crystal	system	functional	remark	Ga 1s BE shift (initial state only) vs. mean Ga BE of the defect-free film [eV]	Ga 1s BE shift (initial state only, same atom, defective minus pristine) [eV]
amorphous Ga-Zn oxide (Ga:Zn = 1:1)	Ga atom (neighbours O at 1.80, 1.91, 1.98, 2.03 and 2.09 Å; nearest metal Ga at 2.99 Å; 2.48 Å from the defect) at interstitial H (charge +1; as a hydroxyl; nearest metals Zn at 2.5 Å, Ga at 2.5 Å, Zn at 2.5 Å, Zn at 2.6 Å and Ga at 2.8 Å)	r2SCAN meta-GGA	not checked against measurements; a learned potential made the glass; includes a lasting rearrangement of the glass; without the cell's charged background, about 0.2 eV higher per unit of positive charge; with the core hole its sign may differ	0.35	0.45
amorphous Ga-Zn-O with Ga:Zn = 5:1	Ga atom (bonded to 5 O; 3.36 Å from the defect) at an O vacancy (charge +2; the missing O was bonded to 3 Ga; nearest metals Ga at 1.7 Å, Ga at 2.4 Å, Ga at 2.7 Å, Ga at 2.9 Å and Ga at 3.2 Å)	r2SCAN meta-GGA	not checked against measurements; a learned potential made the glass; without the cell's charged background, about 0.2 eV higher per unit of positive charge; with the core hole its sign may differ	0.30	0.24
amorphous In-Ga-O with In:Ga = 1:5	Ga atom (bonded to 5 O; to 4 O without the defect; 2.64 Å from the defect) at interstitial H (charge -1; as a hydroxyl; nearest metals Ga at 2.4 Å, In at 2.6 Å, Ga at 2.6 Å, Ga at 2.9 Å and In at 3.2 Å)	r2SCAN meta-GGA	not checked against measurements; a learned potential made the glass; metals trap two of the electrons, and in HSE06 such forms are almost never as stable as charge +1; includes a lasting rearrangement of the glass; without the cell's charged background, about 0.2 eV higher per unit of positive charge; with the core hole its sign may differ	-0.01	0.32